First-principles data

1. Sc$_2$IrCo (Fm$\bar{3}$m): vdW-DF-cx (remark: doubtful: it includes the strain energy of another functional's geometry) formation energy -0.7 eV/atom
2. Al$_2$BAs$_2$Sb (Imm2): DFT-PBEsol longitudinal speed of sound in a polycrystal 5.715 km/s, transverse speed of sound in a polycrystal 3.300 km/s, elastic Debye temperature 394.2 K
3. Sc$_4$C$_2$SbAs (P$\bar{6}$m2): DFT-PBEsol calculated band gap 0.0 eV
4. ZnTl$_2$Se$_4$ (P$\bar{4}$2m): DFT-HSE06 calculated smallest direct gap 0.870 eV, hole mass (harmonic mean over directions) 0.227 m_e
5. SrAl$_2$H$_2$ (P$\bar{3}$m1): revTPSS density of states within about 0.2 eV of the Fermi level 0.055 states/eV per atom
6. CuGa$_3$P$_2$S$_2$ (P$\bar{4}$m2): SG4 hole mass (harmonic mean over directions) 0.338 m_e, shear modulus (Hill average) 42.24 GPa, Young's modulus (Hill average) 109.0 GPa, elastic constant C11 155.8 GPa, elastic constant C12 38.24 GPa
7. Li2Hg2TeSe (C2/m): PET-MAD-S 1.6 (machine-learned potential) lowest optical phonon at the zone centre (negative if imaginary) 23.65 cm⁻¹
8. Mg$_2$La$_4$TlGaN$_2$ (I4/mmm): DFT-HSE06 (remark: doubtful: the cell and its end members may not have kept one structure) energy of mixing from MgLa2TlN and MgLa2GaN in the P4/mmm structure 3.888 meV/atom
9. PbB$_2$ZrS$_5$O (P1): HSEsol calculated band gap 2.3 eV
10. SrIrRhB$_2$ (I$\bar{4}$m2): r²SCAN+rVV10 calculated band gap 0.0 eV
11. Zn₂HgBeS₄ (No. 160): DFT-PBEsol hole mass (harmonic mean over directions) 0.453 m_e, shear modulus (Hill average) 30.23 GPa, Young's modulus (Hill average) 79.93 GPa, elastic constant C11 112.0 GPa, elastic constant C12 49.57 GPa
12. Zr$_3$SnO (Pm$\bar{3}$m): PBEsol+U lowest optical phonon at the zone centre (negative if imaginary) 122.6 cm⁻¹